Simulation summary

r2SCAN gives Y₄N₃ [R3̄m] a shear modulus G of 64 GPa and a Young modulus of 161 GPa.
r2SCAN+U gives Ba2LuTaO6 [Fm-3m] a shear modulus G of 96.7 GPa and a Young modulus of 241 GPa.
r2SCAN predicts that Mg₂PtSi [P6₃/mmc] has a shear modulus G of 69 GPa and a Young modulus of 170 GPa.
r2SCAN+rVV10 predicts that BeIn₂Te₄ [I4̄] has a shear modulus G of 20 GPa and a Young modulus of 50 GPa.
r2SCAN+rVV10 gives BiInS₂ [R3̄m] a shear modulus G of 23 GPa and a Young modulus of 58 GPa.
r2SCAN+rVV10 predicts that kyanite (Al2SiO5) [P-1] has a shear modulus G of 136 GPa and a Young modulus of 331 GPa. Experimentally, it has a shear modulus of 96.6 GPa (kyanite, 298 K). Experimentally, Al2SiO5 (sillimanite, Pnma) has a Young's modulus of 236 GPa (single crystal, isotropic average).
r2SCAN predicts that magnesium manganese silicate (MgMnSiO₄) [Imma] has a shear modulus G of 75 GPa and a Young modulus of 196 GPa.
r2SCAN predicts that Ti₅ON₄ [Immm] has a shear modulus G of 173 GPa and a Young modulus of 430 GPa.
r2SCAN predicts that CdZn₂O₃ [Cc] has a shear modulus G of 30 GPa and a Young modulus of 84 GPa.
r2SCAN predicts that Ti5SiSb2 [I4/mcm] has a shear modulus G of 72 GPa and a Young modulus of 183 GPa.
r2SCAN predicts that YSc₂Zn₉ [R3̄m] has a shear modulus G of 54 GPa and a Young modulus of 135 GPa.
r2SCAN gives CdIn2GeN4 [I-42m] a shear modulus G of 63 GPa and a Young modulus of 166 GPa.
r2SCAN gives Sc2VO5 [P1] a shear modulus G of 78 GPa and a Young modulus of 204 GPa.
r2SCAN predicts that Cu₃AsTe₄ [I4̄2m] has a shear modulus G of 22 GPa and a Young modulus of 59 GPa.
PBEsol predicts that LaPtIn [P-62m] has a shear modulus G of 33 GPa and a Young modulus of 89 GPa.
r2SCAN+U gives Mg₄VO₅ [I4/m] a shear modulus G of 129 GPa and a Young modulus of 309 GPa.
r2SCAN gives NiAuBi₂ [P3̄m1] a shear modulus G of 26 GPa and a Young modulus of 71 GPa.
r2SCAN+U gives Mg₂VF₆ [P4₂/mnm] a shear modulus G of 46 GPa and a Young modulus of 120 GPa.
r2SCAN gives ZrCoP [Pnma] a shear modulus G of 124 GPa and a Young modulus of 309 GPa.
r2SCAN gives cobalt thiocyanate (Co(SCN)₂) [C2/m] a shear modulus G of 11 GPa and a Young modulus of 28 GPa.
r2SCAN+U predicts that BaSrNiWO6 [F-43m] has a shear modulus G of 81 GPa and a Young modulus of 205 GPa.
r2SCAN gives Eu2Os2B2C [C2/m] a shear modulus G of 48 GPa and a Young modulus of 123 GPa.
r2SCAN+rVV10 predicts that Rb₂InTe₂ [P2₁/c] has a shear modulus G of 7 GPa and a Young modulus of 17 GPa.
r2SCAN+rVV10 predicts that La₅Sb₄S [I4/m] has a shear modulus G of 35 GPa and a Young modulus of 89 GPa.